Computed values

According to DFT (r2SCAN), the thorium platinum germanide ThPtGe (#189) has a calculated energy band gap of 0.00 eV. At the r²SCANh level, the cadmium gallium aluminum sulfide Cd₄Ga₃Al₅S₁₆ (#82) shows a calculated energy band gap of 3.70 eV. According to hybrid DFT (HSE06), the lithium niobium nitride LiNbN₂ (#166) has a calculated energy band gap of 1.05 eV. At the hybrid DFT (HSE06) level, Lu2Ti2O5Se2 (Cmmm) shows a calculated energy band gap of 1.45 eV.